Calculated properties

1. intermetallic YPd5Al4 (P4/mmm, tetragonal): DFT (r2SCAN) energy of formation -0.9 eV/atom
2. Lu6Al2O (lutetium aluminum oxide) (Fm-3m, cubic): DFT (PBEsol) energy of formation -0.8 eV/atom
3. intermetallic ReNi4 (I4/m, tetragonal): SevenNet-0 (machine-learned potential) energy of formation -0.1 eV/atom
4. TaLaN2O (P3221, trigonal): DFT (LDA) energy of formation -2.3 eV/atom
5. intermetallic SrLa3Mg4 (I4/mmm, tetragonal): DFT (r2SCAN) energy of formation -0.1 eV/atom
6. Pb3MgSnSe5 (lead magnesium tin selenide) (R-3m, rhombohedral), R-3m ordered phase, 33% dissimilar pairs: DFT (r2SCAN) energy of formation -0.7 eV/atom
7. PtSiGe (Imma, orthorhombic): TM (remark: doubtful: it includes the strain energy of another functional's geometry) energy of formation -0.4 eV/atom
8. C8H6IN (P-1, triclinic): rVV10 energy of formation 0.0 eV/atom
9. Al4CN2Se (I-42m, tetragonal): SevenNet-l3i5 (machine-learned potential) energy of formation -0.8 eV/atom
10. BaSrCa2S8 (barium strontium calcium sulfide) (P422, tetragonal): PBEsol+D3(BJ) (remark: doubtful: it includes the strain energy of another functional's geometry) energy of formation -1.6 eV/atom
11. In4B3As7 (R3m, rhombohedral): PET-OMAD-S (machine-learned potential) energy of formation 0.2 eV/atom
12. VFeRhPt (Pmmm): DFT (PBEsol) (remark: doubtful) energy of formation -0.4 eV/atom
13. B2 PtTi (Pm-3m, cubic): RPA@PBEsol (remark: doubtful: it includes the strain energy of another functional's geometry) energy of formation -0.8 eV/atom
14. Ni3Au2AgGa2 (Amm2): PET-OMat-S (machine-learned potential) energy of formation -0.1 eV/atom
15. CuY2PSe2 (I-4m2): WC (remark: doubtful: it includes the strain energy of another functional's geometry) energy of formation -1.0 eV/atom
16. PbCd2Te3 (lead cadmium telluride) (P3m1, trigonal): N12 energy of formation -0.3 eV/atom
17. In7Bi2 (P-31m): DFT (r2SCAN) energy of formation 0.1 eV/atom
18. Cd2SnSe3S (Cm): DFT (r2SCAN) energy of formation -0.6 eV/atom
19. MgZn3Se3Te (Amm2): PET-OMat-S (machine-learned potential) energy of formation -0.8 eV/atom
20. Y3ZrO (yttrium zirconium oxide) (Pm-3m, cubic): DFT (PBEsol) energy of formation -1.1 eV/atom
21. SbAl4BAs6 (P3m1): r2SCAN+D3(BJ) (remark: doubtful: it includes the strain energy of another functional's geometry) energy of formation -0.2 eV/atom
22. intermetallic Au2Ag3 (R-3m, rhombohedral): RPA@r2SCAN energy of formation 0.0 eV/atom
23. ScAgSi2 (scandium silver silicide) (P4/nmm, tetragonal): PET-OMat-S (machine-learned potential) energy of formation -0.3 eV/atom
24. YRu3B2 (yttrium ruthenium boride) (P6/mmm, hexagonal): DFT (PBEsol) energy of formation -0.5 eV/atom
25. SrRh2S6 (strontium rhodium sulfide) (P-31m, trigonal): WC energy of formation -0.7 eV/atom
26. MgLi2SnS4 (magnesium lithium tin sulfide) (I-42m, tetragonal): DFT (r2SCAN) energy of formation -1.2 eV/atom
27. Sc2Zn3Si (scandium zinc silicide) (Fmmm, orthorhombic): r2SCAN+SOC (remark: doubtful: it includes the strain energy of another functional's geometry) energy of formation -0.5 eV/atom
28. CdBe2HgS4 (cadmium beryllium mercury sulfide) (I-42m, tetragonal): hybrid DFT (HSE06) energy of formation -0.7 eV/atom
29. MgZn2Te3 (magnesium zinc telluride) (I-4m2, tetragonal): AM05 (remark: doubtful: it includes the strain energy of another functional's geometry) energy of formation -0.5 eV/atom
30. As2S2Te (I4/mmm, tetragonal): r2SCAN-L energy of formation 0.3 eV/atom
31. Y2AsBi (P4/mmm, tetragonal): MS1 energy of formation -1.3 eV/atom
32. C5Br8F4N2O (C2/c): DFT (r2SCAN) (remark: doubtful: it includes the strain energy of another functional's geometry) energy of formation 0.0 eV/atom